DFT results

compound  system  functional  remark  result
gaseous Nb(NtBu)(NEt2)3  name: (tert-butylimido)tris(diethylamido)niobium (TBTDEN)  ωB97M-V without VV10//ωB97X-D3(BJ)  -  net dipole moment 1.03 D
gaseous Mo(CO)5(NMe3)  -  PBE0-D3(BJ)  -  permanent electric dipole moment 6.16 D; energy of the highest-lying occupied molecular orbital -6.30 eV; calculated frontier orbital energy gap 4.49 eV; ZPE 434.4 kJ/mol; S°_298 571 J/(mol K); harmonic ν̃ of the most intense IR band 2049 cm⁻¹
gaseous MoCpCl  name: chloro(cyclopentadienyl)molybdenum  ωB97M-V without VV10//ωB97X-D3(BJ)  -  net dipole moment 3.39 D
gaseous Hf(MeCp)(NMe2)3  -  PBE0-D3(BJ)  -  permanent electric dipole moment 0.52 D; energy of the highest-lying occupied molecular orbital -5.58 eV; calculated frontier orbital energy gap 5.32 eV; ZPE 934.6 kJ/mol; S°_298 642 J/(mol K); harmonic ν̃ of the most intense IR band 2959 cm⁻¹
zirconium–xenon neutral-atom pair in isolation  lowest state identified, negative values mean the xenon end is negative  scalar-relativistic r²SCAN  -  dipole moment at R = 1.4 Å 0.14 D; dipole moment at R = 1.5 Å -0.47 D; dipole moment at R = 1.6 Å -0.43 D; dipole moment at R = 1.8 Å 0.19 D; dipole moment at R = 2 Å 0.76 D; dipole moment at R = 2.2 Å 0.99 D
gaseous ZrCp(NH2)3  name: triamido(cyclopentadienyl)zirconium  ωB97M-V without VV10//ωB97X-D3(BJ)  -  net dipole moment 0.27 D
gaseous Sn(C9H16NS2)2(C4H9)2 (C9H16NS2 has SMILES CCN(C(=S)[S-])C1CCCCC1, C4H9 has SMILES [CH2-]CCC)  from the crystal with space group P-1, 2 formula units per primitive cell, an ordered model of a disordered crystal  rev-vdW-DF2  -  permanent electric dipole moment (μ) 2.75 D; mean r(Sn–S) 2.581 Å; mean r(Sn–C) 2.188 Å
arsenic–molybdenum neutral-atom pair in isolation  lowest state identified, negative values mean the molybdenum end is negative  scalar-relativistic r²SCAN  -  dipole moment at R = 0.7 Å -0.69 D; dipole moment at R = 0.8 Å -0.85 D; dipole moment at R = 0.9 Å -1.06 D; dipole moment at R = 1 Å -1.03 D; dipole moment at R = 1.1 Å -0.40 D; dipole moment at R = 1.2 Å 0.64 D
an isolated pair of neutral Ca and Os atoms  lowest electronic state found, positive if the Os end is positive  scalar-relativistic r²SCAN  -  dipole moment at R = 1.3 Å -0.14 D; dipole moment at R = 1.4 Å -0.89 D; dipole moment at R = 1.5 Å -1.67 D; dipole moment at R = 1.6 Å -2.44 D; dipole moment at R = 1.8 Å -5.82 D; dipole moment at R = 2 Å -6.34 D
gaseous AuMe(NCMe)  NCMe: acetonitrile  PBE0-D3(BJ)  -  permanent electric dipole moment 7.89 D; energy of the highest-lying occupied molecular orbital -6.25 eV; calculated frontier orbital energy gap 5.53 eV; ZPE 217.5 kJ/mol; S°_298 366 J/(mol K); harmonic ν̃ of the most intense IR band 3029 cm⁻¹
gaseous Hf(MeCp)(NMe2)  name: (dimethylamido)(methylcyclopentadienyl)hafnium  ωB97M-V without VV10//ωB97X-D3(BJ)  a ground state's spin is unsure; spin-contaminated  net dipole moment 0.78 D
gaseous VO(OiPr)2  name: diisopropoxooxovanadium  ωB97M-V without VV10//ωB97X-D3(BJ)  -  net dipole moment 0.86 D
gaseous Ni(SiH3)2(CO)3  -  ωB97X-D3(BJ)  -  net dipole moment 1.45 D
silicon–vanadium neutral-atom pair in isolation  lowest state identified, negative values mean the vanadium end is negative  scalar-relativistic r²SCAN  -  dipole moment at R = 0.45 Å 5.75 D; dipole moment at R = 0.5 Å 5.14 D; dipole moment at R = 0.6 Å 3.16 D; dipole moment at R = 0.7 Å 2.34 D; dipole moment at R = 0.8 Å 2.07 D; dipole moment at R = 0.9 Å 2.31 D
oxygen–rhenium neutral-atom pair in isolation  lowest state identified, negative values mean the rhenium end is negative  scalar-relativistic r²SCAN  -  dipole moment at R = 1.1 Å -2.26 D; dipole moment at R = 1.2 Å -1.24 D; dipole moment at R = 1.3 Å -0.36 D; dipole moment at R = 1.4 Å 0.39 D; dipole moment at R = 1.5 Å 1.05 D
gaseous NbFCl2  name: dichlorofluoroniobium  ωB97M-V without VV10//ωB97X-D3(BJ)  -  net dipole moment 1.02 D
gaseous Zr(OtBu)3  name: tris(tert-butoxo)zirconium  ωB97M-V without VV10//ωB97X-D3(BJ)  -  net dipole moment 0.08 D
gaseous Se(vinyl)  name: vinylselenium  ωB97M-V without VV10//ωB97X-D3(BJ)  -  net dipole moment 1.79 D
lanthanum–mercury neutral-atom pair in isolation  lowest state identified, negative values mean the mercury end is negative  scalar-relativistic r²SCAN  -  dipole moment at R = 2.6 Å -1.29 D; dipole moment at R = 2.8 Å -1.17 D; dipole moment at R = 3 Å -1.14 D
silver–tantalum neutral-atom pair in isolation  lowest state identified, negative values mean the tantalum end is negative  scalar-relativistic r²SCAN  -  dipole moment at R = 0.9 Å 3.47 D; dipole moment at R = 1 Å 3.54 D; dipole moment at R = 1.1 Å 3.60 D; dipole moment at R = 1.2 Å 1.71 D; dipole moment at R = 1.3 Å 2.07 D; dipole moment at R = 1.4 Å 2.34 D
gaseous BMe3(PH3)  name: trimethyl(phosphine)boron  ωB97M-V without VV10//ωB97X-D3(BJ)  -  net dipole moment 3.42 D
gaseous RuH(SiHCl2)(CO)3  -  ωB97X-D3(BJ)  -  net dipole moment 3.54 D
gaseous HfCl4(OH2)  name: aquatetrachlorohafnium  ωB97M-V without VV10//ωB97X-D3(BJ)  -  net dipole moment 4.71 D
gaseous Mo(cod)(CO)4  cod: 1,5-cyclooctadiene  PBE0-D3(BJ)  -  permanent electric dipole moment 5.45 D; energy of the highest-lying occupied molecular orbital -6.00 eV; calculated frontier orbital energy gap 4.93 eV; ZPE 570.2 kJ/mol; S°_298 540 J/(mol K); harmonic ν̃ of the most intense IR band 2055 cm⁻¹